Simulation summary

Crystal & Case & Functional & Remark & Solution energy (taking up monoclinic TaON and giving off monoclinic HfO2) [eV per Ta] \\
\hline
unsupported 6-cation-layer (001) slab cleaved from ferroelectric o-HfO$_{2}$ (Pca21) & polar axis c, 1×2 cell, with 2 × (OH⁻ added on the positive face and H⁺ added on the negative face), doped with 1 Ta for Hf and 1 N for O per 52 Å² cell, dopants in the middle layers & PBEsol on r2SCAN+rVV10 geometries & not checked against measurements & 0.518 \\